DFT results

At the HISS level, an N dangling bond (backed by two Si) with added H near the interface of nitrided SiO2 on Si0.75Ge0.25(110) strained to Si (0.2 Å into the Si0.75Ge0.25 from interface 2) (remark: one site in one model; shallow levels aren't counted; a lower structure may be missing) shows a stable charge from the valence band maximum to the conduction band minimum of Si0.75Ge0.25 of 0.00 e. According to RPBE, tungsten replacing tantalum (W_Ta) in tantalum disilicide (TaSi2) in P6_222, No. 180 (remark: not checked against measurements) has a formation energy relative to the most stable W site in the extreme Ta-rich limit, where a native defect has zero formation energy of 0.15 eV, a formation energy relative to the most stable W site in the extreme Si-rich limit, where a native defect has zero formation energy of 0.00 eV and a relative formation energy of W (most stable site = 0) at chemical potentials midway between the two limits of 0.00 eV. According to DD-PBE0 on HSE06 geometries, an yttrium interstitial defect (Y_i) in diamond cubic elemental silicon in Fd-3m, No. 227 (charge +2, spin 1/2, about C3v symmetry, nucleus: Si with 4 Si at 2.35 to 2.36 Å, 4.55 Å from the atom with the most spin, mean of 3 alike) has an atomic spin population (Voronoi partitioning) of 0.005 electrons. According to RPBE ΔSCF on r2SCAN+rVV10 geometries, a C atom (bonded to 2 H, C and S) of intact adsorbed EtSH on bare Co(0001) slab (1.19 nm⁻² coverage) (remark: its lab check passed, but had no case like this; at best metastable, as a reacted form is lower) has a binding energy of the C 1s photoemission line (zero at the Fermi level, calibrated using one measured line) of 285.09 eV. According to scalar-relativistic CCSD(T), an isolated neutral Sc–Ta atom pair (b = 0 trajectory on the lowest electronic state found, as a function of relative translational energy) (remark: not checked against measurements) has an apsis of the collision at 300 eV of 0.838 angstrom, an apsis of the collision at 1000 eV of 0.613 angstrom and an apsis of the collision at 3000 eV of 0.4378 angstrom. According to CCSD(T) with measured sublimation enthalpies and rev-vdW-DF2's formation energy of the solid, the reaction 2 Ru(Me-amd)2(CO)2(g) + 3 SiH4(g) → Ru2Si3(s) + 6 C2H4(g) + 4 HCN(g) + 4 CO(g) + 4 H2(g) + 4 NH3(g) (Me-amd: N,N'-dimethylacetamidinate) has a reaction enthalpy ΔH at T = 298 K of 3.67 eV. According to optB88-vdW//rev-vdW-DF2, *N2H4 → *NH2NH + *H on Ir(111) predosed with fluorine to 7.8 atoms nm⁻² (1.03 nm² of surface per periodic cell) (remark: not checked against measurements) has a reaction energy for separately adsorbed reactants and products of 0.63 eV. At the transition-state theory on ωB97M-V//r2SCAN+rVV10 level, the reaction [C4H10O3Si]H* + HfCl4 → [C4H10O3Si]HfCl3* + HCl at a full inhibitor layer of butyltrihydroxysilane (bound by Si(nBu)(OH)3 + NH2* → SiC4H11O3* + NH3; 3.4 per nm²) on NH2/NH-terminated amorphous Si3N4 (4.3 NH2/nm², 4.3 NH/nm²) (1.16 nm² surface unit cell, gas-phase pressure of 10 Pa) (remark: not checked against measurements; from a constrained structure, not a true saddle; its edge-sharing tetrahedra may be unusually reactive; one patch of a glass that a learned potential made; the slab has a lower form; the top may be a constrained point on the way into the layer; with estimated vibrations) shows an Arrhenius activation energy of the reaction from the adsorbed state at 250 °C of 0.93 eV, a lg(k/s⁻¹) for the reaction starting from the adsorbed state, 250 °C of 5.4 and a log10 of the reaction probability at 250 °C of -0.4. At the r2SCAN+rVV10 level, Pca2₁ ZrO2 with 6.25% Ge on the cation sites ((001) layer, -1% biaxial strain, one quasi-random Zr30Ge2O64 structure, lowest polarization-inversion path found with no constraint on the path, 32 formula units) (remark: not checked against measurements; the path passes a structure below both polar states) shows a ΔE_sw (switching barrier) of 6.9 meV per formula unit. According to a collision-limit estimate on ωB97M(2)//PBE0-D3(BJ), the gas-phase reaction SiCl2(NMe3) → SiCl2 + NMe3 (remark: not checked against measurements) has a maximum possible log10 k∞ at 200 °C, k∞ in s⁻¹ of 5.7, a maximum possible log10 k∞ at 300 °C, k∞ in s⁻¹ of 7.9 and a maximum possible log10 k∞ at 400 °C, k∞ in s⁻¹ of 9.4. At the ωB97M-V without VV10//ωB97X-D3(BJ) level, gaseous Rh(thd) (name: (2,2,6,6-tetramethyl-3,5-heptanedionato)rhodium) (remark: not checked against measurements; a ground state's spin is unsure; spin-contaminated) shows a mean static electronic polarizability volume α′ of 26.6 Å^3. According to harmonic transition-state theory on RPBE//rev-vdW-DF2, the reaction Mo(acac)* + O* → Mo(CH3C(O)CHC(CH2)O)* + OH* on Mo(111) (acac: acetylacetonate) has a log10 of the site-normalized forward rate constant in s⁻¹ at unit coverages, 200 °C of 6.1, a log10 of the site-normalized forward rate constant in s⁻¹ at unit coverages, 300 °C of 7.1, a log10 of the site-normalized forward rate constant in s⁻¹ at unit coverages, 400 °C of 7.9 and a 300 °C reverse rate constant per site at unit coverages, log10(k/s⁻¹) of 7.3. According to HISS, titanium on a lattice site (Ti_Ge) in diamond-cubic germanium in Fd-3m, No. 227 (total magnetic moment 1 μB for q = -1 and 2 μB for q = -2, metastable configuration at q = -1) (remark: it has rearranged away from the named sites; a lower state was found; this level is far from its measurements; such values missed their lab check) has an E_opt (vertical), electron photoionization to the conduction band from charge -2 of 0.10 eV and a classical (Franck-Condon) emission energy for radiative hole capture at charge -2 of 0.96 eV. According to TASK, V_O near the a-HfO2/a-In3GaZn2O8 interface (site with 2 Ga and 2 In neighbors in amorphous In3GaZn2O8, 2.9 Å away from interface 1) (remark: one site in one model; includes a wider rearrangement of the stack; not converged with the cell's size; a charge may be bound only by the small cell; a lower structure may be missing; the same calculation in HSE06 missed its lab check) has a U_eff = E(q+1) + E(q−1) − 2E(q) at q = +1 of -0.87 eV. At the r2SCAN level, Pca2₁ Hf0.5Zr0.5O2 with 6.25% Ge on the cation sites (single-domain (001) epitaxial film at -3% in-plane biaxial strain, single Hf15Zr15Ge2O64 SQS, 1 ∥ long axis, 3 ∥ polarization defined relative to the fluorite phase) (remark: not checked against measurements) shows an elastic stiffness C44 of 97 GPa, an elastic stiffness C55 of 99 GPa and an elastic stiffness C66 of 143 GPa. At the PBE0-D3(BJ) on r2SCAN+rVV10 geometries level, one H2O molecule in glassy SiO2 of low density (remark: not checked against measurements; the glass is a bond-switching model) shows an E_sol (most stable site, vs. free gas, < 0 if bound, median of 5 cells) of -0.44 eV. According to RPBE//rev-vdW-DF2, the reaction CH3CH(CH3)NCHCNC(CH2)CH2* → CH3CH(CH2)NCHCNC(CH2)CH2* + H* on Ni(111) (remark: not checked against measurements) has a reaction energy for separately adsorbed reactants and products of 0.53 eV. According to r2SCAN, an O atom (bonded to 1 Ga and 2 Zn; 2.82 Å from the defect) at an O vacancy holding two H (charge 0; as two H on metals; the missing O was bonded to 1 Ga and 2 Zn; nearest metals Zn at 1.7 Å, Ga at 2.2 Å, Zn at 2.6 Å, Zn at 3.3 Å and Ga at 3.7 Å) in amorphous InGaZnO4 of low density (5.53 g/cm³) (remark: such values missed their lab check; a learned potential made the glass; includes a lasting rearrangement of the glass) has a NQCC C_Q for ¹⁷O of 3.78 MHz and an asymmetry parameter of the nuclear quadrupole interaction of 0.29. At the rev-vdW-DF2//r2SCAN+rVV10 level, dimethylbis(methylcyclopentadienyl)hafnium adsorbed on amorphous Ta2O5 with 4.7 OH per nm² (1.27 nm² cell) (remark: not checked against measurements; one patch of a glass that a learned potential made; the slab has a lower form) shows an energy change on adsorption of the intact molecule (negative if bound) of -1.21 eV. According to rev-vdW-DF2 with spin-orbit coupling, a 3-layer stack of BN in Ab Ca Ab stacking (stacking listed bottom to top, anions in uppercase) (remark: not checked against measurements) has a fraction of the CBM probability density in layer 2 from the bottom of 42 % and a fraction of the CBM probability density in layer 3 from the bottom of 29 %. According to r2SCAN, an O atom (neighbours Ga at 1.90 Å (which has 5 O), In at 2.04 Å (5 O), In at 2.15 Å (6 O), Zn at 2.36 Å (4 O); 2.34 Å from the defect) at interstitial H (charge -1; as H on metal; nearest metals Zn at 1.6 Å, Zn at 1.7 Å, In at 2.9 Å, In at 3.1 Å and Zn at 3.3 Å) in amorphous In-Ga-Zn-O (In:Ga:Zn = 2:1:3) (remark: such values missed their lab check; a learned potential made the glass; usually not the lowest form at this charge; the sign means little, as η is near 1) has a NQCC C_Q for ¹⁷O of -4.06 MHz and an asymmetry parameter of the nuclear quadrupole interaction of 0.99. According to PBEsol, a single Mo adatom at a close-packed step of W(110) has a relative energy of the lower-edge step site (terrace = 0) of -0.524 eV. According to TASK on r2SCAN+rVV10 geometries, a short-circuited thin-film capacitor of (001)-oriented P4mm BaTiO3 contacted by the RuO2 planes of two SrRuO3(001) electrodes (abrupt interfaces, cubic-phase perovskite SrRuO3 strained to match a single-domain, BaO-terminated film of 13 cation planes) (remark: the same calculation in r2SCAN+rVV10 missed its lab check; sensitive to spin; includes any change in the interface's bonding) has a ΔΦ_B for electrons (P away from electrode − P toward electrode) of 0.61 eV. According to transition-state theory on r2SCAN+rVV10, one Ar atom in Nb2O5 with an amorphous structure (bottleneck geometry for a single cell: centre to nearest atom of the empty glass 1.84 Å, ring composition 7 Nb and 7 O, shortest guest–glass separation Ar···O 2.46 Å) (remark: not checked against measurements; a learned potential made the glass; bonds of the glass change; uncertain by an order of magnitude or more; a real film may be far more permeable) has a log_10 of the 25 °C dilute-gas permeability through that cell, expressed in mol s⁻¹ m⁻¹ Pa⁻¹ of -54.9, a log_10 of the 200 °C dilute-gas permeability through that cell, expressed in mol s⁻¹ m⁻¹ Pa⁻¹ of -39.8 and a log_10 of the 400 °C dilute-gas permeability through that cell, expressed in mol s⁻¹ m⁻¹ Pa⁻¹ of -32.2. According to HSE06 on r2SCAN+rVV10 geometries, an M-phase (P21/c) Hf0.5Zr0.5O2 (001) film with 8 layers of metal ions and vacuum on both sides (bare, with alternating planes of hafnium and zirconium) (remark: this method missed its lab check; the k-mesh can miss a band edge) has an ionization energy (IE) from the bulk VBM to the higher of the two faces' vacuum levels of 8.46 eV and a bulk-referenced ionization potential on the side with the lower vacuum level of 8.29 eV. At the r2SCAN+rVV10//rev-vdW-DF2 level, CH3N(CH3)CH2CN(CH)CH3 on the Al/Co-terminated (110) surface of CoAl (remark: the same calculation in rev-vdW-DF2 missed its lab check; the slab's lower magnetic state isn't used) shows a formation energy w.r.t. CH4(g) + NH3(g) + H2(g) of 6.19 eV. According to PBEsol on HSE06 geometries, a hydrogen interstitial defect (H_i) in rutile (titanium(IV) oxide) (charge 0, spin 1/2, about C1 symmetry, nucleus: Ti with 6 O at 1.91 to 2.00 Å, 3.5 Å from the atom with the most spin) has an atomic spin population (Voronoi partitioning) of 0.034 electrons. According to ωB97X-D3(BJ), the gas-phase reaction Al(CH3CH(CH3)O)(CH3)2 + Si(NH2)(OSiH3)3 → Al(NHSi(OSiH3)3)(CH3CH(CH3)O)(CH3) + CH4 (second reactant: a molecular model of an amino group on oxide; surface modeled: silicon oxynitride) has a bond length r(Al–C) (reactant 1, reacting bond) of 1.95 angstrom, a MBO(Al–C) for the reacting bond in the first reactant of 1.08, an atomic charge of Al in the first reactant from Hirshfeld population analysis of 0.61 e, a H–N interatomic distance for the bond undergoing reaction in the second reactant of 1.01 angstrom and a MBO of the reacting H–N bond in reactant 2 of 0.93. At the r2SCAN + transition-state theory with r2SCAN vibrations level, interstitial Al in HfAl in Cmcm (remark: this method missed its lab check on diffusion in compounds) shows a log10 of the defect diffusion coefficient along the a axis in cm²/s at 300 °C of -4.8. According to BEEF-vdW on rescaled rev-vdW-DF2 geometries, B in place of one Cu atom 2.1 Å below the Cu(111) surface (remark: the same calculation in rev-vdW-DF2 missed its lab check on pure metals) has a substitutional impurity formation energy (μ_B set by gaseous BH3 minus 3/2 H2, μ_Cu by bulk solid Cu) of 0.97 eV and a segregation energy ΔE_seg referenced to a like site 4.1 Å beneath the surface (negative values favour this site) of -0.06 eV. At the r2SCAN+rVV10 level, a Mo atom (bonded to 2 O and 2 Cl, and to 2 O of the surface) of intact adsorbed MoO2Cl2 on monoclinic HfO2(-111) hydroxylated to 2.3 bridged and 2.3 terminal OH groups/nm² (0.76 nm⁻² coverage) shows a shortest Mo–O bond length of 1.67 angstrom, a Mo-O bond length (max) of 1.75 angstrom, a shortest Mo–Cl bond length of 2.30 angstrom, a Mo-Cl bond length (max) of 2.53 angstrom, a shortest Mo–O bond length to the surface of 2.06 angstrom and a longest Mo–O(surf) bond length of 2.28 angstrom. According to RPA@PBEsol//r2SCAN+rVV10, GaMe3 adsorbed on a free monolayer of MoS2 (non-dissociative adsorption, θ = 0.72 nm⁻²) (remark: not checked against measurements) has an energy of adsorption, negative when adsorption is favorable of -0.40 eV.